Computed values

PBEsol on HSE06 geometries run on zinc blende SiGe, Ni(Si) center, an ordered alloy, charge +1, spin 1/2, about C3v symmetry, nucleus: Ni with 4 Ge at 2.31 to 2.35 Å, part of the defect and with the most spin (remark: transition-metal guests' couplings missed their lab check; sensitive to the k-mesh; rough, as it's sensitive to the k-mesh; the orbital term is left out, and may be large) finished: axial ⁶¹Ni hyperfine coupling b (A∥ = a + 2b) = -23.8 MHz
r2SCAN on HSE06 geometries run on Si, In(Si)–Ni(i) center, charge 0, spin 1/2, about Cs symmetry, nucleus: Ni with 5 Si at 2.27 to 2.37 Å and 1 In at 2.53 Å, part of the defect and with the most spin (remark: transition-metal guests' couplings missed their lab check; the orbital term is left out, and may be large) finished: axial ⁶¹Ni hyperfine coupling b (A∥ = a + 2b) = 22.9 MHz